Calculated properties

Crystal	Case	Method	Remark	Isotropic hfcc a(³¹P) [MHz]	Dipolar ³¹P hyperfine coupling T (A∥ = A_iso + 2T) [MHz]
ZB indium phosphide	complex formed by P-site O and P-site O, charge +1, spin 1/2, about Cs symmetry, nucleus: P with 4 In at 2.56 Å, 6.53 Å from the atom with the most spin, mean of 2 alike	r²SCAN on HSE06 geometries	this charge is never the stable one; the isotropic part lacks core polarization	21.1	4.19
zinc blende gallium phosphide	complex formed by P-site N and Ga-site Si, charge 0, spin 1/2, about Cs symmetry, nucleus: P with 4 Ga at 2.36 to 2.38 Å, 6.13 Å from the atom with the most spin, mean of 2 alike	PBEsol on HSE06 geometries	probably depends on the cell's size; the isotropic part lacks core polarization; in a test radical the isotropic part was over 25% off the all-electron value	93.3	2.63